Calculated properties

Calculations on S7Te (P21) (carriers: holes) with HSE06 hybrid DFT yield a minimum effective mass of holes over all directions at the HSE06 level of 0.58 m₀, a largest eigenvalue of the HSE06 hole effective mass tensor of 10.99 m₀, an assured hole density-of-states effective mass (HSE06) of 2.58 m₀, a valence-band N_v*K* at the HSE06 level of 2.3, an assured N_v*K* for holes (HSE06) of 2.3 and a minimum vertical separation between the two highest valence bands near the VBM (HSE06) of 0.01 eV.